| compound | system | functional | remark | maximum over 7 quenched samples of the change in the average O 1s minus Zn 2p binding-energy separation relative to crystalline ZnO [eV] | 1σ scatter of the shift in mean BE(O 1s) − mean BE(Zn 2p) over 7 quenched structures [eV] |
|---|---|---|---|---|---|
| amorphous Ga-Zn-O with Ga:Zn = 1:2 | no defects | LAK ΔSCF on r²SCAN geometries | such values missed their lab check; a learned potential made the glass | -0.06 | 0.1 |